Simulation summary

PBEsol with spin–orbit coupling predicts that AgMg2Pt (Fm-3m, No. 225) has an electron phonon coupling lambda of 0.26, a three lowest branches share of lambda of 55 %, a superconducting temperature of 0.00 K, a superconducting temperature anisotropic of 0.00 K, a Sommerfeld coefficient with phonon enhancement of 3.8 mJ/(K² mol of formula units) and a states of both spins at Fermi level of 0.32 per eV per atom.
r²SCAN predicts that AlGeMo6 (Pm-3, No. 200) has an electron phonon coupling lambda of 0.48, a three lowest branches share of lambda of 12 %, a superconducting temperature of 1.4 K, a superconducting temperature anisotropic of 1.7 K, a superconducting temperature by McMillan's formula of 1.6 K and a superconducting temperature by Allen and Dynes formula of 1.6 K.